Computed values

We ran PBEsol on r²SCAN geometries on Mo migration by the interstitial mechanism in V2AlC (P63/mmc) (remark: not checked against measurements) and found that its barrier to migration parallel to the (001) plane is 0.79 eV, its Em (3D), upper bound is 5.53 eV and its formation energy of the highest transition state for Mo migration, referenced to bulk Mo is 5.32 eV.
When Re diffusion by exchange with a vacancy in hexagonal zirconium boride ZrB2 (P6/mmm) (replacing zirconium, with a zirconium-site vacancy as its partner) is calculated with RPBE on r²SCAN geometries (remark: not checked against measurements; activation energies built on it missed their lab check), the barrier to migration parallel to the (001) plane is 5.66 eV, the Em (3D), upper bound is 8.02 eV and the energy of the highest solute–vacancy exchange transition state above the lowest-energy solute–vacancy pair is 5.66 eV.
We ran optB86b-vdW on r²SCAN geometries on In diffusion by exchange with a vacancy in cubic nickel silicide NiSi2 (Fm-3m) (replacing silicon, with a silicon-site vacancy as its partner) (remark: not checked against measurements; an upper bound; activation energies built on it missed their lab check) and found that its activation energy for migration in three dimensions is 1.17 eV and its energy of the highest solute–vacancy exchange transition state above the lowest-energy solute–vacancy pair is 0.43 eV.
When Ga_i diffusion in hexagonal tantalum nitride Ta5N6 (P63/mcm) is calculated with DFT (r2SCAN) (remark: not checked against measurements; the ideal crystal is unstable in this method; may be a little too low, as the path may rely on the cell's periodic images), the barrier to migration parallel to the (001) plane is 3.64 eV, the Em (3D), upper bound is 6.02 eV and the formation energy of the highest transition state for Ga migration, referenced to bulk Ga is 6.86 eV.
When Sn diffusion by exchange with a vacancy in hexagonal titanium aluminum nitride Ti2AlN (P63/mmc) (replacing aluminum, with an aluminum-site vacancy as its partner) is calculated with RPBE on r²SCAN geometries (remark: not checked against measurements; activation energies built on it missed their lab check), the barrier to migration parallel to the (001) plane is 0.69 eV and the energy of the highest solute–vacancy exchange transition state above the lowest-energy solute–vacancy pair is 0.56 eV.
We ran RPBE on r²SCAN geometries on Cr migration by the interstitial mechanism in TaN (P-6m2) (remark: not checked against measurements) and found that its barrier to migration parallel to the (001) plane is 3.15 eV, its Em (3D), upper bound is 3.64 eV and its formation energy of the highest transition state for Cr migration, referenced to bulk Cr is 11.51 eV.
We ran r²SCAN+rVV10 on diffusion of the interstitial O in bulk CoSi2 (remark: the same calculation in r2SCAN missed its lab check) and found that its E_mig is 1.14 eV.
We ran DFT (r2SCAN) on Ni migration by the interstitial mechanism in CaF2 (Fm-3m) (path: the lowest for long-range travel, charge +2) (remark: not checked against measurements) and found that its E_mig is 2.23 eV.
We ran PBEsol on r²SCAN geometries on Sn diffusion by exchange with a vacancy in cubic intermetallic RhAl (Pm-3m) (starting from an Sn_Rh–V_Rh pair, whose minimum-energy arrangement puts Sn on the Al sublattice) (remark: not checked against measurements; an upper bound; activation energies built on it missed their lab check) and found that its activation energy for migration in three dimensions is 3.57 eV and its energy of the highest solute–vacancy exchange transition state above the lowest-energy solute–vacancy pair is 1.08 eV.
When diffusion of the interstitial O along the Σ3 (112)[1-10] symmetric tilt grain boundary in CsCl-type RuAl is calculated with DFT (PBEsol) (remark: not checked against measurements), the migration energy barrier in the [1-10] direction is 1.10 eV, the migration energy barrier in the [11-1] direction is 1.68 eV, the minimum migration barrier over directions, relative to the bulk value is -0.28 eV and the migration barrier in the easiest direction minus the bulk's, plus the segregation energy is -0.86 eV.
When P_i diffusion in cubic Y2O3 (path: the lowest for long-range travel, charge -1) is calculated with DFT (PBEsol) (remark: not checked against measurements), the E_mig is 1.05 eV.
When Ni migration by the interstitial mechanism in IrSi (Pnma) (axes b < a < c) is calculated with DFT (r2SCAN) (remark: not checked against measurements), the diffusion barrier along [010] is 1.96 eV, the activation energy for migration in three dimensions is 2.46 eV and the formation energy of the highest transition state for Ni migration, referenced to bulk Ni is 2.77 eV.
We ran DFT (r2SCAN) on La diffusion by exchange with a vacancy in hexagonal tantalum silicide TaSi2 (P6222) (replacing silicon, with a silicon-site vacancy as its partner) (remark: not checked against measurements; activation energies built on it missed their lab check) and found that its diffusion barrier along [001] is 2.98 eV, its Em (3D), upper bound is 3.50 eV and its energy of the highest solute–vacancy exchange transition state above the lowest-energy solute–vacancy pair is 2.98 eV.
We ran DFT (PBEsol) on Br_i diffusion in CuAu-I ordered InGaAs2 (an ordered alloy, path: the lowest for long-range travel within one plane, charge -1) (remark: not checked against measurements) and found that its E_mig is 0.96 eV, its pressure derivative of the migration barrier, dE_m/dP is 8.5 Å^3, its ∂Em/∂ε_biax in the (001) plane, tensile strain positive is -62 meV/%, its smallest (signed) strain coefficient of the migration barrier over all orientations, uniaxial tension along tetragonal [100] is -97 meV/% and its largest (most positive) strain coefficient of the migration barrier over all orientations, uniaxial tension along tetragonal [100] is 40 meV/%.
When diffusion of the pair of substitutional Si and a vacancy on Al sites along the coincidence interface of Al3Sc(111) with O-terminated α-quartz SiO2(0001) (3:4 lattice match, 30° rotation, strains of 1.7% and 1.7% in SiO2) is calculated with RPBE (remark: the same calculation in r2SCAN missed its lab check; an idealized interface; a lower structure may exist), the migration energy barrier in the [10-1] direction is 2.13 eV, the migration energy barrier in the [-12-1] direction is 2.13 eV, the minimum migration barrier over directions, relative to the bulk value is 1.14 eV and the migration barrier in the easiest direction minus the bulk's, plus the segregation energy is -0.99 eV.
We ran DFT (r2SCAN) on migration of B interstitials along the (113) twin boundary in TiSi2 with the C54 structure (axes ordered a < b < c) (remark: not checked against measurements) and found that its migration energy barrier in the [1-10] direction is 1.30 eV, its activation energy for in-plane migration normal to [1-10] is 1.65 eV, its minimum migration barrier over directions, relative to the bulk value is -0.41 eV and its migration barrier in the easiest direction minus the bulk's, plus the segregation energy is -1.15 eV.
When diffusion of the pair of substitutional Cu and a vacancy on Ni sites along the Σ7 (321)[-111] symmetric tilt grain boundary in CsCl-type NiAl is calculated with DFT (r2SCAN) (remark: not checked against measurements), the migration energy barrier in the [-111] direction is 2.13 eV, the migration energy barrier in the [1-45] direction is 2.21 eV, the minimum migration barrier over directions, relative to the bulk value is -0.69 eV and the migration barrier in the easiest direction minus the bulk's, plus the segregation energy is -1.06 eV.
When Sb diffusion by exchange with a vacancy in tetragonal intermetallic Ru2Al3 (I4/mmm) (starting from an Sb_Ru–V_Ru pair, whose minimum-energy arrangement puts Sb on the Al sublattice) is calculated with PBEsol on r²SCAN geometries (remark: not checked against measurements; an upper bound; activation energies built on it missed their lab check), the barrier to migration parallel to the (001) plane is 3.85 eV and the energy of the highest solute–vacancy exchange transition state above the lowest-energy solute–vacancy pair is 2.77 eV.
We ran optB86b-vdW on r²SCAN geometries on Na_i diffusion in orthorhombic rhodium silicide RhSi (Pnma) (short axis b, intermediate axis a, long axis c) (remark: not checked against measurements) and found that its diffusion barrier along [010] is 0.96 eV, its barrier to migration parallel to the (100) plane is 1.22 eV, its activation energy for migration in three dimensions is 1.59 eV, its formation energy of the highest transition state for Na migration, referenced to bulk Na is 5.30 eV, its relative energy of the true interstitial configuration, referenced to the most stable configuration with the atom on a host site is 0.20 eV and its Em for the direct interstitial mechanism, solute never residing on a host site is 1.02 eV.
We ran PBEsol on r²SCAN geometries on Be diffusion by exchange with a vacancy in hexagonal titanium boride TiB2 (P6/mmm) (replacing titanium, with a titanium-site vacancy as its partner) (remark: not checked against measurements; activation energies built on it missed their lab check) and found that its barrier to migration parallel to the (001) plane is 4.89 eV, its Em (3D), upper bound is 8.75 eV and its energy of the highest solute–vacancy exchange transition state above the lowest-energy solute–vacancy pair is 4.89 eV.
When Cr migration by the interstitial mechanism in Hf (P63/mmc) is calculated with PBEsol on r²SCAN geometries (remark: not checked against measurements; activation energies built on it missed their lab check), the diffusion barrier along [001] is 0.15 eV and the activation energy for migration in three dimensions is 0.44 eV.
We ran PBEsol on r²SCAN geometries on Ca migration by the vacancy mechanism in TaC (Fm-3m) (on Ta's site, paired with a vacancy of Ta) (remark: not checked against measurements; a saddle isn't fully relaxed; activation energies built on it missed their lab check) and found that its activation energy for migration in three dimensions is 5.74 eV and its energy of the highest solute–vacancy exchange transition state above the lowest-energy solute–vacancy pair is 4.38 eV.
We ran DFT (r2SCAN) on diffusion of the pair of substitutional Cu and a vacancy on Si sites in bulk C11b WSi2 (remark: not checked against measurements) and found that its E_mig is 0.57 eV.
When In diffusion by exchange with a vacancy in tetragonal molybdenum silicide MoSi2 (I4/mmm) (replacing silicon, with a silicon-site vacancy as its partner) is calculated with PBEsol on r²SCAN geometries (remark: not checked against measurements; activation energies built on it missed their lab check), the barrier to migration parallel to the (001) plane is 0.84 eV, the Em (3D), upper bound is 1.69 eV and the energy of the highest solute–vacancy exchange transition state above the lowest-energy solute–vacancy pair is 0.43 eV.